formula, space group, case, method, Hf solution energy E_sol [eV], heat of solution of hafnium at its solubility limit [eV], relaxation volume of the Hf solute [Å3]
hexagonal ZnTi₄N₃, "P6₃/mmc, no. 194", Hf at infinite dilution, DFT-r2SCAN, -0.87, 0.28, 2.7